Calculations on HgS (P6₃mc, hexagonal) (on the lattice of HgSe) with HSE06 hybrid DFT yield a calculated minimum direct band gap of 0.286 eV. When unstrained HgS (P3121) is measured, the band gap is 2.1 eV (red form).
Calculations on MnCo₄Ga₃ (R-3m, rhombohedral) with PET-OMat-S (machine-learned potential) yield an atomic volume of 12 Å^3/atom.
With DFT (PBEsol), we obtain for K₄AgCl₅ (R-3m, rhombohedral) (remark: without LO-TO splitting) a top zone-centre optical mode of 209 cm⁻¹.
With HSE06 hybrid DFT, we obtain for CrNb₂CN₂ (Immm, orthorhombic) (+3% biaxial strain in the (010) plane) a magnetic moment per atom of 0.0 μB/atom.
With DFT-LDA, we obtain for Zn₃SiGe₂P₆ (C2, monoclinic) an E_f of -0.2 eV per atom.
With PET-OMat-S (machine-learned potential), we obtain for RbBrF₆ (R-3m, rhombohedral) (+3% biaxial strain in the (10-10) plane) a lowest optical phonon frequency at Γ (imaginary shown as negative) of -58.71 cm⁻¹.
Calculations on Rh₃PtGa₂ (P2/m, monoclinic) (+3% biaxial strain in the (001) plane) with TPSS yield an electronic DOS in a window of about ±0.2 eV centered on the Fermi energy of 0.734 states/eV per atom.
With rev-vdW-DF2, we obtain for CsRb₂KS₂ (P-4m2, tetragonal) (+2.4% uniaxial strain along [100]) an energy relative to the unstrained structure of 1.080 meV/atom and a longitudinal stress in uniaxial tension (+) or compression (−) of 0.395 GPa.